Simulation summary

an isolated pair of neutral Ne and Ba atoms, lowest electronic state found, relative to the separate atoms | scalar-relativistic CCSD(T) (remark: not checked against measurements) | potential energy of interaction with the atoms 0.2 Å apart: 9824.7 eV | potential energy of interaction with the atoms 0.25 Å apart: 6052.0 eV | potential energy of interaction with the atoms 0.3 Å apart: 4020.7 eV | potential energy of interaction with the atoms 0.4 Å apart: 1986.0 eV | potential energy of interaction with the atoms 0.45 Å apart: 1435.1 eV | potential energy of interaction with the atoms 0.5 Å apart: 1062.8 eV